{"formula": "4H-SiC", "case": "silicon–magnesium complex (SiC–MgSi), 4H polytype, charge 0, C3v symmetry, local vibrational mode: the 2nd highest of 2, mostly of atoms other than the defect's Mg, 2-fold degenerate, in a phonon gap", "xc": "DFT-r2SCAN", "remark": "its lab check passed, but had no case like this", "harm. freq. [1/cm]": 643, "ω_harm (reduced displacement set for functional comparison) [1/cm]": 645}